Compound	Space group	Case	Method	Remark	Result
AbbA–CaaC–AbbA–BccB-stacked 4L GaS	-	stacking notation starts at the bottom, capitals mark anions	HSE06 on r2SCAN+rVV10 geometries	not checked against measurements	energy of the valence band top at the Gamma point measured from the vacuum level above -6.273 eV; VBM weight on layer 1 from the bottom 13 %; VBM weight on layer 2 from the bottom 37 %; VBM weight on layer 3 from the bottom 37 %; VBM weight on layer 4 from the bottom 13 %; CBM energy at the M point referenced to the top-surface vacuum level -3.717 eV
amorphous indium zinc oxide with an atomic In:Zn ratio of 2:1	-	O atom (of a hydroxyl; neighbours In at 2.17 Å (which has 6 O), In at 2.23 Å (6 O); H at 0.986 Å; 0.99 Å from the defect) at interstitial H (charge -1; as a hydroxyl; nearest metals Zn at 2.5 Å, In at 2.6 Å, In at 2.6 Å, Zn at 2.7 Å and In at 2.9 Å)	HSE06 ΔSCF on r2SCAN geometries	a learned potential made the glass; it may ionize in a larger cell; metals trap two of the electrons, and in HSE06 such forms are almost never as stable as charge +1; includes a lasting rearrangement of the glass; without the cell's charged background, about 0.2 eV higher per unit of positive charge	ΔE_B(O 1s) with respect to the pristine-film O average 1.16 eV
Al-terminated D023-ZrAl3(110) covered by a CH3O adlayer	-	1.47 nm² of surface per periodic cell	rev-vdW-DF2	not checked against measurements; the surface itself rearranges; may be far too high, as forms that rebuild the surface were set aside	adsorbate formation energy, averaged over all adsorbates at 11.6/nm², with respect to CH4(g), H2O(g) and H2(g) -0.06 eV; adsorbate formation energy, averaged over all adsorbates at 12.9/nm², with respect to CH4(g), H2O(g) and H2(g) 0.13 eV
amorphous In-Ga-Zn oxide (In:Ga:Zn = 3:1:1)	-	In atom (bonded to 5 O; 3.73 Å from the defect) at an O vacancy (charge +2; the missing O was bonded to 4 In; nearest metals In at 2.2 Å, In at 2.5 Å, In at 2.6 Å, In at 2.7 Å and In at 3.1 Å)	HSE06 on r2SCAN geometries	such values missed their lab check, which had only other elements; a learned potential made the glass	¹¹⁵In quadrupole coupling C_Q (eQV_zz/h) -238 MHz
amorphous In-Ga-Zn oxide (In:Ga:Zn = 1:4:1)	-	O atom (bonded to 2 Ga and 1 Zn; 2.60 Å from the defect) at an O vacancy holding one H (charge -1; as H on metal; the missing O was bonded to 1 In and 2 Ga; nearest metals Ga at 1.8 Å, Ga at 2.0 Å, In at 2.5 Å, Zn at 3.3 Å and Ga at 3.4 Å)	DFT (r2SCAN)	not checked against measurements; a learned potential made the glass; it may ionize in a larger cell; metals trap two of the electrons, and in HSE06 such forms are almost never as stable as charge +1; without the cell's charged background, about 0.2 eV higher per unit of positive charge; with the core hole its sign may differ	initial-state O 1s binding energy relative to the average for oxygen in the defect-free film 0.07 eV; initial-state oxygen 1s core-electron binding energy minus that of the same atom without the defect 0.09 eV
rutile tin dioxide	-	Co substituting for Sn (Co_Sn), lowest-energy configuration for each charge state	hybrid DFT (HSE06)	the supercell may bias an open shell's anisotropy; not checked against measurements	algebraically smallest eigenvalue of P_ij, the elastic dipole tensor, in the -1 charge state with E_F at the valence-band edge (positive if the crystal expands) -6.0 eV; elastic dipole P_mid (intermediate eigenvalue, positive for outward expansion of the crystal), charge -1, E_F = VBM -5.2 eV; highest principal component of the elastic dipole tensor, P_max (charge state -1, Fermi level at the valence band maximum, positive for expansion of the host) -4.0 eV
gas-phase dissociative electron attachment e⁻ + Si(OMe)3(acac) → Si(OMe)3 + acac⁻	-	acac: acetylacetonato	B2GP-PLYP-D3(BJ)//ωB97X-D3(BJ)	not checked against measurements	0 K thermochemical limit for the reaction 1.63 eV
amorphous In-Ga-Zn oxide (In:Ga:Zn = 1:2:1)	-	Ga atom (bonded to 4 O at 1.80 to 1.94 Å), defect-free, quenched sample 8	HSE06 on r2SCAN geometries	such values missed their lab check; a learned potential made the glass	C_Q(⁷¹Ga) 17.6 MHz
rutile GeO2	P42/mnm	Cu on Ge's site, charge 0, spin 3/2, about Cs symmetry, nucleus: Cu with 6 O at 1.90 to 1.98 Å, part of the defect and with the most spin	hybrid DFT (HSE06)	not checked against measurements	copper-63 quadrupolar coupling constant 12.1 MHz; quadrupole asymmetry parameter 0.45
surface-hydroxylated m-ZrO2(-111) (4.5 OH_br/nm²)	-	N atom (bonded to N and C) of intact adsorbed benzotriazole, coverage 0.75 × 10¹⁴ cm⁻²	PBEsol ΔSCF on r2SCAN+rVV10 geometries	its lab check passed, but had no case like this; at best metastable, as a reacted form is lower; a bond of the surface opens	E_B(N 1s) (adsorbate-free surface E_vac = 0, calibrated to one experimental line) 404.48 eV
the gas-phase abstraction Pt(CH3)3Cp + CH3 → Pt(CH2)(CH3)2Cp + CH4	-	-	ωB97M-V//ωB97X-D3(BJ)	this method missed its lab check on activation energies	enthalpy of the doublet transition state relative to the separated reactants at 298 K 46.0 kJ mol⁻¹
Co diffusion along the Σ3(111)[1-10] symmetric tilt GB in fcc Cu	-	-	DFT-PBEsol	the same calculation in r2SCAN missed its lab check	solute segregation energy from the preferred site in bulk copper (negative for binding) 0.01 eV
the reaction CuI* → Cu* + I* on Al-terminated θ-CuAl2(001) precovered with 15.7 Al per nm²	-	1.46 nm² cell	rev-vdW-DF2	the surface itself rearranges	Cu-I bond length in the transition state (breaking bond) 3.37 angstrom; imaginary frequency of the transition state (magnitude, rigid slab) 17 cm⁻¹; Q_ads^TS (Bader, net) -2.16 e; zero-point vibrational energy correction to the forward reaction barrier 0.00 eV
elementary step HCN* + * → CN* + H* on Pt(111)	-	-	RPBE//rev-vdW-DF2	-	E_TS − E_IS, with the adsorbed reactant as initial state 1.09 eV; saddle-point energy with respect to the gaseous reactant 0.62 eV
pre-reactive complex for gas-phase ligand exchange between CuI and SiH(CH3)3 to form CuH and SiI(CH3)3	-	multiplicity: singlet	PBE0-D3(BJ)//ωB97X-D3(BJ)	not checked against measurements	enthalpy at 298 K with respect to the infinitely separated reactants -107.8 kJ mol⁻¹
the gas-phase ligand exchange MoOCl3 + SiH2Cl2 → MoH(O)Cl2 + SiHCl3	-	-	CCSD(T)//ωB97X-D3(BJ)	not checked against measurements; its basis overbinds saddles with such heavy atoms, so the barrier is probably too low	enthalpy of the doublet transition state relative to the separated reactants at 298 K 45.2 kJ mol⁻¹
Ge4Se3S	P-1	Sb on Se's site, an ordered alloy, on the 2i site with 3 Ge neighbours at a mean 2.57 Å	DD-RSH-CAM	-	d_min(Sb–Ge), q = 0 2.72 angstrom; antimony displacement from the lattice site in the 0 charge state 0.14 angstrom; d_min(Sb–Ge), q = -1 2.70 angstrom; antimony displacement from the lattice site in the -1 charge state 0.14 angstrom
amorphous SiO2 slab bearing 4.1 OH per square nanometer of surface	-	band of the wag of CH2 bonded to two C (one mode per cell) at the reacting site before the step O-H* + O-Si(nPr)Cl2* → (O)2Si(nPr)Cl* + HCl (earlier: Si(nPr)Cl3 binds at O-H and loses Cl as HCl), cell covering 1.5 square nanometres	r2SCAN+rVV10	one small patch, and a learned potential made the glass	contribution of the assigned motion to the band 69 %
OH-terminated 4H-SiC(0001) (one OH per surface Si atom)	-	band of the Si-O stretch of OH bonded to Si (the lower in wavenumber of 2 such; 8 modes per cell) at the reacting site before the step O-H* + MoO2Cl2 → O-MoO2Cl* + HCl, cell covering 1.0 square nanometres	r2SCAN+rVV10	not checked against measurements; an idealized termination	integrated IR absorption intensity per cell, polarised along the surface normal 1.1 km/mol
Si52N56H16 model of Si-rich a-SiN:H with 13% hydrogen content	-	reaction Si-N + HBr → Si-Br + H-N of one molecule with one Si-N bond, one scissile bond of 1.78 Å, chosen for a low-energy TS, Si under attack linked to 3 N and 1 Si, leaving-group N linked to 3 Si at 103° and 113° to the scissile bond	PBE0-D3(BJ) on r2SCAN+rVV10 geometries	the glass is a bond-switching model	calculated HOMO–LUMO gap at Γ of the initial molecule-free cell 3.99 eV; calculated cell bandgap at the Γ point with the molecule adjacent, prior to reaction 3.95 eV
gaseous Mg(OAc)2	-	name: bis(acetato)magnesium	binary-encounter-Bethe (BEB) theory on G0W0 levels//ωB97X-D3(BJ)	not checked against measurements	total electron-impact ionization cross section at 100 eV 17.3 Å²; total electron-impact ionization cross section at 200 eV 14.4 Å²; total electron-impact ionization cross section at 500 eV 8.80 Å²; total electron-impact ionization cross section at 1000 eV 5.42 Å²
RuCp2 adsorbed on GaAs(100)-(2×2), ending in As dimers with one H each	-	coverage 0.78 × 10¹⁴ cm⁻², molecular state	r2SCAN+rVV10	-	surface preparation energy (distortion to the adsorption geometry) 0.00 eV; adsorbate strain energy (distortion/interaction analysis) 0.01 eV; interaction energy of the deformed adsorbate and surface -0.65 eV; non-local van der Waals contribution to the adsorption energy -0.48 eV
wurtzite aluminum nitride	-	Sc–N complex (Sc_Al–N_i), charge -1, Cs symmetry, local vibrational mode: the highest of 2	HSE06 at r2SCAN's lattice	-	harmonic wavenumber 1170 cm⁻¹
solid Co(C7H9N)2(hfac)2 (C7H9N has SMILES CCc1ccncc1)	-	molecular crystal, P21/c, Z = 2 (primitive cell), ordered model of the disordered structure	rev-vdW-DF2	-	mass density 1.681 g cm⁻³; lattice parameter (unique axis) 8.959 angstrom
the reaction CoH(PF3)4* → Co(PF3)4* + H* on Co/Si-terminated CoSi(100) precovered with 14.1 Si per nm²	-	1.56 nm² cell	rev-vdW-DF2	this method missed its lab check on clean surfaces' barriers; the surface itself rearranges	E_TS − E_IS, with the adsorbed reactant as initial state 0.22 eV; saddle-point energy with respect to the gaseous reactant -0.43 eV
reaction Hf(CH3O)(MeCp)2(CH3)(NH3)* → Hf(CH3O)(MeCp)2(NH3)* + CH3* on Hf/N-terminated HfN(100)	-	-	rev-vdW-DF2	-	Hf-C bond length in the transition state (breaking bond) 4.22 angstrom; imaginary frequency of the transition state (magnitude, rigid slab) 246 cm⁻¹; Q_ads^TS (Bader, net) -1.94 e; zero-point vibrational energy correction to the forward reaction barrier -0.10 eV
Si(100)-(2×1), with one H on each dimer atom	-	C atom (in C13H17HfO; bonded to H, 2 C and Hf; one of 8 alike) of the adsorbed product of the step Si-H* + Hf(MeCp)2Me(OMe) → Si-Hf(MeCp)2(OMe)* + CH4, coverage 0.85 per nm²	PBEsol ΔSCF on r2SCAN+rVV10 geometries	not checked against measurements; the product may have lower forms	core-level C 1s binding-energy shift (relative to C bonded to H, 2 C and Hf in gaseous Hf(MeCp)2Me(OMe), a mean over 4 such atoms) -0.34 eV
a Ge dangling bond (backed by two Ge and one Si) near the interface of SiO2 on relaxed Si0.25Ge0.75(001)	-	0.5 Å into the Si0.25Ge0.75 from interface 2, total charge 0, reaction: Ge• + HCl → Ge-Cl + H	r2SCAN+rVV10	one path at one site in one model; a route with other bond changes is lower; not checked against measurements	apparent activation energy relative to the separated neutral dangling bond and gas-phase HCl 0.86 eV
diamond(111) fully terminated by H, one per top-layer C atom	-	etch step (*C)3CH + Br(g) → (*C)3C• + HBr(g) (Br• taking H), simulation cell with a 0.88 nm² cross-section parallel to the surface	RPBE//r2SCAN+rVV10	not checked against measurements; without the halogen atom's spin-orbit coupling	reaction energy ΔE = E(separated products) − E(separated reactants) 0.34 eV
reaction MoCp(CO)* → Mo(Cp)* + CO* on Mo(111)	-	-	harmonic transition-state theory on RPBE//rev-vdW-DF2	an adsorbate's ring lies on the surface, and has nearly left its metal	log10 of the forward rate coefficient in s⁻¹ at 200 °C 13.0; log10 of the forward rate coefficient in s⁻¹ at 300 °C 13.1; log10 of the forward rate coefficient in s⁻¹ at 400 °C 13.1
cubic Y2O3	Ia-3	Al on Y's site next to N on O's site, charge +2, spin 1/2, on the Y site with 6 O at a mean 2.28 Å, about C1 symmetry, nucleus: O with 1 N at 1.39 Å and 3 Y at 2.27 to 2.54 Å, 1.39 Å from the atom with the most spin	hybrid DFT (HSE06)	-	isotropic hyperfine interaction with the oxygen-17 nucleus -18.1 MHz; A_dip(¹⁷O) (A∥ = A_iso + 2A_dip) -32.4 MHz; oxygen-17 quadrupole coupling constant (QCC) -11.4 MHz; quadrupole asymmetry parameter 0.50; site spin magnetisation (Voronoi-cell integration) 0.175 electrons; local s-channel spin population (PAW-sphere projection) 0.003 electrons
pristine Ir(111) slab	-	band of the antisymmetric C-H stretch of CH3 bonded to Al (2 modes per cell) at the reacting site before the step Cl* + AlMe2* → AlMe2Cl (earlier: AlMe2Cl monomer dissociates at its bond to Cl), cell covering 1.0 square nanometres	DFT-PBEsol	-	bond length averaged over the stretching bonds 1.103 angstrom